Ba2H2BrCl (space group P4mm) | r2SCAN | electron effective mass m* 0.55 m_e
Ba6P2N (space group P21/c) | r2SCAN+rVV10 | electron effective mass m* 1.30 m_e
Cs2RbInCl4 (space group P2/m) | r2SCAN+rVV10 | electron effective mass m* 0.72 m_e
PdBrF (space group R-3m) | r2SCAN+rVV10 | electron effective mass m* 1.20 m_e
Ba2VO4 (space group I4/mmm) | r2SCAN+U | electron effective mass m* 4.70 m_e
NaTlIn2Br4 (space group P2/m) | r2SCAN+rVV10 | electron effective mass m* 0.41 m_e
C3H4Cl2CuN2S (space group P21/c) | r2SCAN+rVV10 | electron effective mass m* 40.00 m_e
Dy3CoGaS7 (space group P63) | r2SCAN | electron effective mass m* 7.20 m_e
Li2CdZnP2 (space group R3m) | r2SCAN | electron effective mass m* 0.16 m_e
GaGe3Cl7 (space group C2/m) | r2SCAN+rVV10 | electron effective mass m* 0.64 m_e
trigonal silver fulminate (AgCNO) (space group R-3) | r2SCAN | electron effective mass m* 1.90 m_e
MgTe2O5 (space group Pbcn) | r2SCAN | electron effective mass m* 1.10 m_e